Calculated properties

formula	theory	remark	result
tetragonal Ta₂Si(101)/orthorhombic Sr₂SnS₄(010) stack	r²SCAN+rVV10	this method failed a lab check: work of separation	W_sep 1.77 J/m2
orthorhombic BaCO₃(001)/trigonal HfS₂(0001) stack	r²SCAN+rVV10	-	W_sep 0.256 J/m2; shortest interatomic distance across the interface 3.06 Å; potential step due to the interface dipole -0.824 eV
Fm-3m TiN(100) on Pmmn Cu3Sn(001)	r²SCAN+rVV10	-	W_sep 1.14 J/m2; shortest interatomic distance across the interface 2.14 Å; interfacial contact potential -1.83 eV
trigonal ThCu₂P₂(0001)/apatite Ca₅P₃O₁₂F(112̄0) stack	r²SCAN+rVV10	-	W_sep 0.612 J/m2; shortest interatomic distance across the interface 2.00 Å; potential step due to the interface dipole 1.02 eV
cubic HfPdSn(110)/antifluorite Na₂O(110) stack	r²SCAN+rVV10	-	W_sep 2.06 J/m2; shortest interatomic distance across the interface 1.92 Å; potential step due to the interface dipole 2.93 eV
D022 NbGa₃(001)/cubic La(100) stack	r²SCAN+rVV10	-	W_sep 2.66 J/m2; shortest interatomic distance across the interface 3.08 Å; interfacial contact potential 1.81 eV
orthorhombic MoO₃(100)/monoclinic Sc₂Si₂O₇(110) stack	r²SCAN+rVV10	-	W_sep 0.345 J/m2; shortest interatomic distance across the interface 2.33 Å; potential step due to the interface dipole -0.500 eV
orthorhombic CoGe₂(201)/cubic Ir(110) stack	r²SCAN+rVV10	-	W_sep 4.40 J/m2; shortest interatomic distance across the interface 2.42 Å; interfacial contact potential -0.257 eV